{"formula": "Sc3PtAl3Ge2", "sg": "P-62m", "xc": "PBEsol + spin-orbit coupling", "highest phonon energy [meV]": 47}
{"formula": "TiGeSb", "sg": "P4/nmm", "xc": "PBEsol + spin-orbit coupling", "highest phonon energy [meV]": 34}
{"formula": "Zr3PtCu2Al3", "sg": "P-62m", "xc": "r²SCAN", "highest phonon energy [meV]": 45}
{"formula": "ferroelectric orthorhombic HfO2", "case": "negative charge carriers (e⁻)", "xc": "PBEsol on HSE06 bands + spin-orbit coupling", "highest phonon energy [meV]": 96}
{"formula": "Sm2Pd2Cd", "sg": "P4/mbm", "xc": "r²SCAN", "highest phonon energy [meV]": 19}
{"formula": "Ru5Si3", "sg": "Pbam", "xc": "r²SCAN", "highest phonon energy [meV]": 53}
{"formula": "SrGaSi", "sg": "P-6m2", "xc": "r²SCAN", "highest phonon energy [meV]": 46}
{"formula": "Ta5Mo4Mn", "sg": "P4/mmm", "xc": "r²SCAN", "highest phonon energy [meV]": 35}
{"formula": "zinc-blende BeS", "sg": "F-43m", "case": "electrons", "xc": "PBEsol on HSE06 bands", "highest phonon energy [meV]": 83}
{"formula": "MgO", "sg": "Fm-3m", "case": "hole-type charge carriers", "xc": "PBEsol on HSE06 bands + spin-orbit coupling", "highest phonon energy [meV]": 90}
{"formula": "Pd3Te2", "sg": "R32", "xc": "PBEsol + spin-orbit coupling", "highest phonon energy [meV]": 26}
{"formula": "WRu3", "sg": "P-6m2", "xc": "PBEsol + spin-orbit coupling", "highest phonon energy [meV]": 31}
{"formula": "LaRu2Ge2", "sg": "I4/mmm", "xc": "r²SCAN", "highest phonon energy [meV]": 35}
{"formula": "Nb3S2", "sg": "I4/mmm", "xc": "r²SCAN", "highest phonon energy [meV]": 42}
{"formula": "PdAsSe", "sg": "P213", "xc": "r²SCAN", "highest phonon energy [meV]": 30}
{"formula": "Nb2Se", "sg": "C2/m", "xc": "r²SCAN", "highest phonon energy [meV]": 32}
{"formula": "YbCuAl", "sg": "P-62m", "xc": "PBEsol + spin-orbit coupling", "highest phonon energy [meV]": 39}
{"formula": "Zr5ZnSb3", "sg": "P63/mcm", "xc": "PBEsol + spin-orbit coupling", "highest phonon energy [meV]": 33}
{"formula": "ZrNiBC", "sg": "P4/nmm", "xc": "r²SCAN", "highest phonon energy [meV]": 130}
{"formula": "ThTc2", "sg": "P63/mmc", "xc": "r²SCAN", "highest phonon energy [meV]": 32}
{"formula": "B2 TiOs", "xc": "PBEsol + spin-orbit coupling", "highest phonon energy [meV]": 50}
{"formula": "BaNiSn3", "sg": "I4mm", "xc": "PBEsol + spin-orbit coupling", "highest phonon energy [meV]": 26}
{"formula": "LuIr2", "sg": "Fd-3m", "xc": "PBEsol + spin-orbit coupling", "highest phonon energy [meV]": 30}
{"formula": "SrNiSn3", "sg": "I4mm", "xc": "r²SCAN", "highest phonon energy [meV]": 28}